{"formula": "CoPd3Si8", "sg": "Pm-3m", "xc": "SevenNet-0 (machine-learned potential)", "G_H [GPa]": 19.50, "Hill-averaged Young's modulus [GPa]": 55.65, "C11 [GPa]": 154.4, "C12 [GPa]": 113.2, "C44 [GPa]": 18.80, "Poisson's ratio (Voigt–Reuss–Hill average)": 0.427}
{"formula": "NaC2O2", "sg": "C2/m", "xc": "r2SCAN", "G_H [GPa]": 13.19, "Hill-averaged Young's modulus [GPa]": 35.01, "Poisson's ratio (Voigt–Reuss–Hill average)": 0.327, "longitudinal wave velocity of the polycrystalline aggregate [km/s]": 4.913, "aggregate shear-wave velocity V_S [km/s]": 2.491}
{"formula": "Sc3AlN4", "sg": "Cmmm", "xc": "r2SCAN", "G_H [GPa]": 161.9, "Hill-averaged Young's modulus [GPa]": 390.6, "Poisson's ratio (Voigt–Reuss–Hill average)": 0.206, "longitudinal wave velocity of the polycrystalline aggregate [km/s]": 10.18, "aggregate shear-wave velocity V_S [km/s]": 6.195}
{"formula": "Mg2Cd4Se5Te", "sg": "P3m1", "xc": "PET-OMat-S (machine-learned potential)", "G_H [GPa]": 15.12, "Hill-averaged Young's modulus [GPa]": 40.58, "C11 [GPa]": 65.15, "C12 [GPa]": 35.35, "C13 [GPa]": 28.76, "C33 [GPa]": 69.73}
{"formula": "Cs2AuI", "sg": "R-3m", "xc": "SevenNet-0 (machine-learned potential)", "G_H [GPa]": 2.05, "Hill-averaged Young's modulus [GPa]": 5.66, "C11 [GPa]": 12.07, "C12 [GPa]": 5.75, "C13 [GPa]": 7.51, "C33 [GPa]": 7.40}
{"formula": "Cs3SeO4F", "sg": "P-43m", "xc": "SevenNet-0 (machine-learned potential)", "G_H [GPa]": 9.03, "Hill-averaged Young's modulus [GPa]": 23.61, "C11 [GPa]": 30.82, "C12 [GPa]": 15.21, "C44 [GPa]": 9.95, "Poisson's ratio (Voigt–Reuss–Hill average)": 0.307}
{"formula": "Cu4Mg2SiGeS8", "sg": "Pm", "xc": "SevenNet-l3i5 (machine-learned potential)", "G_H [GPa]": 24.18, "Hill-averaged Young's modulus [GPa]": 65.00, "Poisson's ratio (Voigt–Reuss–Hill average)": 0.344, "longitudinal wave velocity of the polycrystalline aggregate [km/s]": 5.359, "aggregate shear-wave velocity V_S [km/s]": 2.614, "Debye temperature Θ_D from the average sound velocity [K]": 325.6}
{"formula": "chalcopyrite CuTlSe2", "xc": "PBEsol", "G_H [GPa]": 18.88, "Hill-averaged Young's modulus [GPa]": 50.95, "C11 [GPa]": 70.46, "C12 [GPa]": 49.57, "C13 [GPa]": 49.07, "C33 [GPa]": 71.61}
{"formula": "RbBa2TaO5", "sg": "Immm", "xc": "PBEsol", "G_H [GPa]": 35.97, "Hill-averaged Young's modulus [GPa]": 95.28, "Poisson's ratio (Voigt–Reuss–Hill average)": 0.325, "longitudinal wave velocity of the polycrystalline aggregate [km/s]": 4.593, "aggregate shear-wave velocity V_S [km/s]": 2.341}
{"formula": "calcium difluoride (CaF2)", "sg": "P4_2/mnm", "measured": "CaF2 (Fm-3m): Young's modulus = 96 GPa, Poisson's ratio = 0.28 (polycrystal, hot forged); CaF2 (cubic, Fm-3m): shear modulus = 42 GPa (293 K, polycrystal average from single-crystal data)", "xc": "PBEsol", "G_H [GPa]": 23.78, "Hill-averaged Young's modulus [GPa]": 64.04, "E − E_fluorite [meV/atom]": 64.20, "Poisson's ratio (Voigt–Reuss–Hill average)": 0.347}
{"formula": "Zn5OSe4", "sg": "I-4m2", "xc": "MACE-MPA-0+D3(BJ) (machine-learned potential)", "G_H [GPa]": 25.08, "Hill-averaged Young's modulus [GPa]": 67.31, "C11 [GPa]": 115.1, "C12 [GPa]": 39.83, "C13 [GPa]": 61.03, "C33 [GPa]": 84.94}
{"formula": "Ca2GaIO6", "sg": "R3", "xc": "SevenNet-0 (machine-learned potential)", "G_H [GPa]": 27.78, "Hill-averaged Young's modulus [GPa]": 71.11, "C11 [GPa]": 122.2, "C12 [GPa]": 50.71, "C13 [GPa]": 28.57, "C33 [GPa]": 61.82}